DFT results

amorphous InGaZnO4 of low density (5.24 g/cm³), Ga atom (with a share of the trapped electrons; neighbours O at 1.87, 1.88 and 1.92 Å; nearest metal Ga at 2.57 Å; 1.5 Å from the defect) at an O vacancy (charge 0; the missing O was bonded to 2 Ga and 2 Zn; nearest metals Ga at 1.5 Å, Ga at 1.6 Å, Zn at 2.5 Å, Zn at 3.3 Å and Zn at 3.6 Å) / HSE06 ΔSCF on r2SCAN geometries (remark: not checked against measurements; a learned potential made the glass) / core-level Ga 2p binding-energy shift (relative to its element's mean in the defect-free film) -0.53 eV
amorphous form of Ga2O3, metal with a share of the trapped electrons at an O vacancy holding one H (charge -1; with two electrons trapped on metals) / HSE06 ΔSCF on r2SCAN geometries (remark: not checked against measurements; a learned potential made the glass; without the cell's charged background, about 0.2 eV higher per unit of positive charge; some sites include a lasting rearrangement of the glass; most sites are probably less stable than at charge +1) / core-level Ga 2p binding-energy shift (relative to its element's mean in the defect-free film, mean over 22 sites where that is Ga) -0.43 eV / core-level Ga 2p binding-energy shift (relative to its element's mean in the defect-free film, lowest of 22 sites where that is Ga) -1.44 eV / core-level Ga 2p binding-energy shift (relative to its element's mean in the defect-free film, highest of 22 sites where that is Ga) -0.02 eV